First-principles data

Within PBEsol+SOC, CaLaSe2 (P4/mmm) (+0.75% biaxial strain in the (001) plane) is found to have a D(E) averaged from about 0.2 eV below to about 0.2 eV above E$_F$ of 0.355 states/eV per atom, a mean Fermi speed of 6.798 10⁵ m/s, a strain-induced change in total energy of 1.565 meV/atom and an average of the two in-plane principal stresses (tension taken as positive) of 1.246 GPa.